Simulation summary

According to r2SCAN+rVV10, the reaction F* + MoO2Cl2 → MoO2FCl2* (bound by one of its O in the place of that F) on amorphous HfO2 slab terminated by 6.7 F per nm² (1.19 nm² surface unit cell) (remark: this method missed its lab check on barriers; a lower path may exist; includes a rearrangement of the surface; one patch of a glass that a learned potential made; the slab has a lower form) has an activation barrier relative to the adsorbed state of 1.15 eV.